Calculated properties

bare TiN(100) surface versus an amorphous SiO<sub>2</sub> surface with 4.1 OH per nm², initial uptake of MoO2Br2 after the inhibitor bis(dimethylamino)dimethylsilane (100 Pa; a layer with a one-molecule gap in each cell wherever it stays), precursor at 10 Pa
functional: transition-state theory on optB88-vdW//r2SCAN+rVV10 (no better than guessing on published processes)
remark: r2SCAN+rVV10 missed its lab check on sticking probabilities; first steps on ideal surfaces, not a film's selectivity; one patch of a glass that a learned potential made; the slab has a lower form; this approach missed its lab check on selectivity
log10(rate on TiN(100) / rate on SiO<sub>2</sub>) at 250 °C: 4.3